Simulation summary

BaZrTeO<sub>6</sub> [P-31c]
functional: r2SCAN
ΔH<sub>f</sub>: -2.5 eV atom⁻¹

TmIr3Ge7 [R-3c]
functional: r2SCAN
remark: only rough, in a semimetal
second-highest principal plasma energy divided by the highest: 1